Task: estimate the DFT-r2SCAN result for monoclinic Zr2AuGa2 in C2/m, #12.
Answer: average interband dielectric loss factor ε″ over the 800–2500 nm band 36

Task: estimate the r²SCAN+rVV10 result for Rb3Ca2MgCl9 in P-3m1.
Answer: energy separation between the two highest valence bands 0.00 eV